First-principles data

We ran r²SCAN on Ba<sub>2</sub>CuAu<sub>6</sub>In (C2/m) and found that its Ba 5d contribution to N(E<sub>F</sub>) in states per eV per Ba atom is 0.50, its Cu 3d contribution to N(E<sub>F</sub>) in states per eV per Cu atom is 0.14, its Au 5d contribution to N(E<sub>F</sub>) in states per eV per Au atom is 0.076, its In 5s contribution to N(E<sub>F</sub>) in states per eV per In atom is 0.11 and its In 5p contribution to N(E<sub>F</sub>) in states per eV per In atom is 0.61. We ran r²SCAN on FeNiRh (I4mm) and found that its Fe 3d contribution to N(E<sub>F</sub>) in states per eV per Fe atom is 0.44, its Ni 3d contribution to N(E<sub>F</sub>) in states per eV per Ni atom is 1.57 and its Rh 4d contribution to N(E<sub>F</sub>) in states per eV per Rh atom is 0.71.